Mo/o-Hf<sub>0.5</sub>Zr<sub>0.5</sub>O<sub>2</sub>/Mo stack in short circuit ((001)-oriented Pca2_1 film, (110)-oriented metal), 8 cation planes thick, ordered alloy, bcc Mo strained to fit the film, abrupt single-domain model, polarization counted from cubic fluorite, with Ru in place of the metal of the electrode's first plane at its top interface, at the top electrode; PBEsol on r2SCAN+rVV10 geometries (remark: the same calculation in r2SCAN+rVV10 missed its lab check; an electrode reconstructed; includes any change in the interface's bonding); change in the electron barrier on polarization switching (pointing away from the electrode minus toward it) -0.70 eV